Computed values

Ag7Na6 in R-3m, compare: mixture by PBEsol against the same mixture relaxed again → PBEsol decomposition energy ΔE_decomp (compound minus competing-phase mixture) 16 meV per atom
TiGeO4 in I4_1md, compare: mixture by PBEsol against the same mixture relaxed again → PBEsol decomposition energy ΔE_decomp (compound minus competing-phase mixture) 52 meV per atom
Rh6SrAs4 in P-6m2, compare: mixture by PBEsol against the same mixture relaxed again → PBEsol decomposition energy ΔE_decomp (compound minus competing-phase mixture) -32 meV per atom